{"formula": "Pt-doped Mo(111) (one substitutional dopant, site 2.5 Å below the surface)", "xc": "BEEF-vdW on rescaled rev-vdW-DF2 geometries", "remark": "the same calculation in rev-vdW-DF2 missed its lab check on pure metals", "substitution energy (Pt taken from solid Pt, Mo returned to solid Mo) [eV]": 0.58, "segregation energy (from the like site 5.2 Å deep, negative if this site is favored) [eV]": 0.01}